Calculated properties

At the r²SCAN+rVV10 level, Ir(100) [Fm-3m] on top of MnGa(110) [P4/mmm], lattice match 3 shows a work of separation of 5.54 J/m², a shortest distance across of 2.58 Å and a contact potential of 1.28 eV. According to r²SCAN+rVV10, TaO2(101) [P42/mnm] on top of Al2O3(0001) [R-3c], lattice match 4 (remark: this method failed a lab check: work of separation) has a work of separation of 1.38 J/m². According to r²SCAN+rVV10, Nb2AlC(0001) [P63/mmc] on top of LaMg3(111) [Fm-3m] has a work of separation of 2.82 J/m², a shortest distance across of 2.89 Å and a contact potential of 1.15 eV. According to r²SCAN+rVV10, PdTe(10-10) [P63/mmc] on top of Cu(110) [Fm-3m] has a work of separation of 1.78 J/m², a shortest distance across of 2.44 Å and a contact potential of 0.434 eV. According to r²SCAN+rVV10, CaSnO3(001) [Pnma] on top of MgB7(010) [Imma] has a work of separation of 3.29 J/m², a shortest distance across of 1.45 Å and an interface dipole of -0.256 eV. At the r²SCAN+rVV10 level, Fm-3m K2S(110) on R-3m KPrS2(10-14) shows a work of separation of 0.473 J/m², a shortest distance across of 2.91 Å and an interface dipole of -0.870 eV. At the r²SCAN+rVV10 level, ScNi2(100) [Fd-3m] on top of HfO2(100) [Pca21] (remark: this method failed a lab check: work of separation) shows a work of separation of 2.54 J/m². According to r²SCAN+rVV10, P63mc MgTe(11-20) on P21/m Zn3Mo2O9(001) has a work of separation of 1.08 J/m², a shortest distance across of 1.94 Å and an interface dipole of -1.14 eV. According to r²SCAN+rVV10, C2/m Gd3BiO3(100) on Fm-3m PbTe(110) has a work of separation of 0.731 J/m², a shortest distance across of 2.48 Å and an interface dipole of -0.839 eV. According to r²SCAN+rVV10, ZrS3(001) [P21/m] on top of Sr3P2O8(01-12) [R-3m] has a work of separation of 0.304 J/m², a shortest distance across of 3.07 Å and an interface dipole of -0.0527 eV. According to r²SCAN+rVV10, MgCl2(0001) [P-3m1] on top of AlAs(110) [F-43m] has a work of separation of 0.150 J/m², a shortest distance across of 3.53 Å and an interface dipole of -0.0413 eV. At the r²SCAN+rVV10 level, LiOH(001) [P4/nmm] on top of GeAsSe(001) [Pnna] shows a work of separation of 0.258 J/m², a shortest distance across of 2.76 Å and an interface dipole of -0.624 eV. At the r²SCAN+rVV10 level, Ca2Ta2O7(100) [Fd-3m] on top of ZrO2(001) [P42/nmc] shows a work of separation of 1.49 J/m², a shortest distance across of 2.09 Å and an interface dipole of 0.653 eV. At the r²SCAN+rVV10 level, MgPdF6(01-12) [R-3] on top of LuNbO4(010) [C2/c] shows a work of separation of 0.753 J/m², a shortest distance across of 2.16 Å and an interface dipole of 0.921 eV. At the r²SCAN+rVV10 level, ZrN(100) [Fm-3m] on top of ZrC(100) [Fm-3m] shows a work of separation of 4.17 J/m², a shortest distance across of 2.26 Å and a contact potential of -1.78 eV. At the r²SCAN+rVV10 level, P42/nmc ZrO2(100) on F-43m GaN(110) shows a work of separation of 1.79 J/m², a shortest distance across of 1.88 Å and an interface dipole of -1.06 eV. According to r²SCAN+rVV10, TiO2(101) [I41/amd] on top of ZnS(110) [F-43m] has a work of separation of 0.969 J/m², a shortest distance across of 2.01 Å and an interface dipole of -0.279 eV. At the r²SCAN+rVV10 level, BaTe(100) [Fm-3m] on top of P(010) [Cmce] shows a work of separation of 0.415 J/m², a shortest distance across of 3.40 Å and an interface dipole of -0.454 eV. According to r²SCAN+rVV10, BaGeF6(11-20) [R-3m] on top of AlAs(110) [F-43m] has a work of separation of 0.214 J/m², a shortest distance across of 1.91 Å and an interface dipole of -0.870 eV. According to r²SCAN+rVV10, ZnS(110) [F-43m] on top of MgH2(100) [P42/mnm] has a work of separation of 0.804 J/m², a shortest distance across of 1.64 Å and an interface dipole of 0.783 eV. According to r²SCAN+rVV10, MgI2(0001) [P-3m1] on top of CuInSe2(101) [I-42d] has a work of separation of 0.173 J/m², a shortest distance across of 3.63 Å and an interface dipole of -0.0965 eV. At the r²SCAN+rVV10 level, NaBr(110) [Fm-3m] on top of ScNiSb(110) [F-43m], lattice match 3 shows a work of separation of 1.11 J/m², a shortest distance across of 2.63 Å and an interface dipole of -1.60 eV. According to r²SCAN+rVV10, PbF2(110) [Fm-3m] on top of LiRhO2(10-14) [R-3m] has a work of separation of 0.885 J/m², a shortest distance across of 2.05 Å and an interface dipole of -0.504 eV. At the r²SCAN+rVV10 level, Cs(110) [Im-3m] on top of YRh2(110) [Fd-3m] shows a work of separation of 1.05 J/m², a shortest distance across of 3.22 Å and a contact potential of -2.10 eV.